DFT results

formula	space group	method	remark	result
InSrNaF6	P312, #149	r2SCAN meta-GGA	-	ΔHf -3.33 eV atom⁻¹
Pt3Se4Te2	P-3m1, #164	r2SCAN+rVV10	-	length of lattice vector a 3.831 Å; length of lattice vector c 16.06 Å; calculated density 9.406 g/cm^3; mean NN distance 2.571 Å
RbTaSICl3	P1	DFT (PBEsol)	-	ΔHf -1.37 eV atom⁻¹
CaMg5N2Bi2	I4/mmm, #139	DFT (PBEsol)	-	ΔHf -0.68 eV atom⁻¹
Au4Ca3SrSb4	Fmm2, #42	HSE06 hybrid DFT	-	mean atomic volume 27.1 Å3/atom
Mo2WTa	C2/m, #12	r2SCAN meta-GGA	-	mean atomic volume 16.2 Å3/atom
Sc4P3Se	Pm-3m, #221	DFT-LDA	-	mean atomic volume 17.9 Å3/atom
Ta2CoAl3	R-3m	BEEF-vdW	without LO-TO splitting	highest phonon wavenumber at q = 0 (without LO–TO splitting) 544 1/cm